Q: What does PET-MAD-S 1.6 (machine-learned potential) give for K2CaHfSe4 in P2/m (remark: without LO-TO splitting)?
A: The ω_max(Γ) is 231 cm-1.

Task: estimate the PBEsol+DMFT result for L12 TiCo3 in Pm-3m (+1.6% uniaxial strain along [111]).
Answer: long-time d-shell moment in the paramagnet (maximum over sites) 0.348 Bohr magnetons, largest unscreened (instantaneous) d-shell local moment 1.617 Bohr magnetons and quasi-particle mass in units of the bare band mass 1.650

Q: What does PBEsol give for Mg2KAlTe4 in No. 121 (remark: doubtful: it relaxed to a cell whose proportions differ from the given one's by over 8%)?
A: The formation energy is -0.72 eV atom⁻¹.

Task: estimate the PBEsol result for Fe3Ir4Si in No. 139 (remark: not the ground state).
Answer: net magnetic moment μ 1.02 μB per atom

Q: What does MGGAC give for ZrMnTe4 in No. 164?
A: The calculated band gap Eg is 0.00 eV.

Task: estimate the r2SCAN result for YZnIn in No. 194.
Answer: D_calc 6.587 g/cc, mean nearest-neighbor separation 2.856 angstrom, unit-cell edge length a 4.616 angstrom, c lattice constant 7.354 angstrom and shortest distance between indium and a neighbouring atom 2.665 angstrom

Q: What does HSE06+D3 give for C20H18 in No. 5 (+3.6% biaxial strain in the (001) plane, other dimensions held)?
A: The mean nearest-neighbor separation is 1.117 angstrom, the minimum first-shell coordination distance d_min of C is 1.083 angstrom and the first-shell C bond distance (max.) is 1.508 angstrom.

Q: What does r2SCAN give for CuAuSn in No. 139 (+2% biaxial strain in the (001) plane)?
A: The unit-cell edge length a is 4.203 angstrom, the c lattice constant is 12.53 angstrom, the D_calc is 11.39 g/cc, the mean nearest-neighbor separation is 2.681 angstrom, the minimum first-shell coordination distance d_min of Cu is 2.654 angstrom and the first-shell Cu bond distance (max.) is 2.972 angstrom.